Simulation summary

CsBrF2 [R-3m, No. 166], -0.75% isotropic strain within the (0001) plane | r²SCAN | calculated band gap: 3.6 eV
TiAgGa2 [P4/mmm, No. 123], at the lattice parameters of ZrAgGa2 | HSE06 | calculated band gap: 0.0 eV
CaCuRuSi2 [I-4m2, No. 119] | WC (remark: doubtful: it includes the strain energy of another functional's geometry) | formation energy: -0.5 eV/atom
Sr4Au4Bi3Sb [P-43m, No. 215] | HSE06 | formation energy: -0.8 eV/atom